First-principles data

[r2SCAN+rVV10] NH2- and H-passivated Si(100)-2×1 (one of each per dimer, NH2 lining one side of the row and H the other), Al atom (bonded to 3 C, and to N of the surface) of intact adsorbed AlEt3, coverage 0.85 per nm²: distance from Al to its nearest bonded C neighbour = 1.99 Å, largest bond length d(Al–C) = 2.00 Å, bond length between adsorbate Al and surface N = 2.05 Å, height above the topmost non-hydrogen atom of the adsorbate-free surface = 1.8 Å
[r2SCAN+rVV10] hydroxyl-covered wurtzite-type ZnO(0001) bearing 5.6 bridge-bonded OH groups per square nanometer, Al atom (in C2H6Al; bonded to 2 C, and to 2 O of the surface) of reacted AlMe3 (split into C2H6Al (on O) and CH3 (on Zn)), coverage 0.92 per nm² (remark: the slab has an unscreened polarization field; other products may be lower): distance from Al to its nearest bonded C neighbour = 1.96 Å, largest bond length d(Al–C) = 2.02 Å, shortest adsorbate–surface Al–O distance = 1.79 Å, maximum bond length r_max(Al–O_surf) = 1.82 Å, height above the topmost non-hydrogen atom of the adsorbate-free surface = 1.5 Å
[r2SCAN+rVV10] OH-terminated anatase TiO2(001) (4.7 terminal OH nm⁻²), Al atom (bonded to 3 C, and to O of the surface) of intact adsorbed AlMe3, coverage 0.78 per nm² (remark: the real surface's full reconstruction is left out; at best metastable, as a reacted form is lower): distance from Al to its nearest bonded C neighbour = 1.98 Å, largest bond length d(Al–C) = 1.99 Å, bond length between adsorbate Al and surface O = 1.93 Å, height above the topmost non-hydrogen atom of the adsorbate-free surface = 1.8 Å